First-principles data

When the encounter complex of MoCl4 and SiH2 preceding the gas-phase insertion that yields Mo(SiH2Cl)Cl3 (triplet multiplicity) is calculated with ωB97M-V//ωB97X-D3(BJ) (remark: not checked against measurements), the enthalpy at 298 K relative to the separated reactants is -99.6 kJ/mol.